Computed values

| compound | space group | method | result |
|---|---|---|---|
| monoclinic Ti16O31 | Cm | r²SCAN+U | E_form -3.24 eV/atom |
| tetragonal P4Se4 | I-42m | rev-vdW-DF2 | V/N 24.6 Å^3/atom |
| rhombohedral TeSe2 | R-3 | r²SCAN | V/N 29.6 Å^3/atom |
| Ca4CoHf5Ti5TaO28 | P1 | HSE | theoretical direct band gap 4.24 eV; theoretical E_gap with SO coupling 4.20 eV |
| orthorhombic Ca2YC6 | Immm | r²SCAN | compression modulus 79 GPa |
| GeOsSe | Pmn21 | r²SCAN+rVV10 | theoretical energy gap 0.81 eV |
| monoclinic ZnGaO(PO4) | P2_1/c | r²SCAN | net spin moment 0.00 μB per atom |
| monoclinic Ge3As2P | C2/m | rev-vdW-DF2 | net spin moment 0.00 μB per atom |